Simulation summary

DFT (r2SCAN) run on tetragonal SrAu5Al2As in I4mm finished: formation energy = -0.5 eV/atom
r2SCAN+DMFT at 600 K with a fixed double counting run on orthorhombic CuMnVSe4 in Imma, double counting: fixed, kelvin: 600 finished: relative DMFT spectral weight of the magnetic ions at the poorer gap edge (taken as 0 for no gap or a gap set by a wide band) = 0.00 %
r2SCAN+U run on monoclinic LiFeP2O7 in C2 finished: shear modulus G = 66 GPa, E-modulus = 168 GPa
DFT (r2SCAN) run on SrCaNd2Co4 in Pm finished: shear modulus G = 16 GPa, E-modulus = 41 GPa